DFT results

Si0.5Ge0.5(100), with OH on each dimer's Si and H on its Ge, on alternate sides of the row | HSE06//r2SCAN+rVV10 (remark: one random arrangement of the alloy; a thin slab's edges, which may be those of its other face) | VBM vs. vacuum: -4.93 eV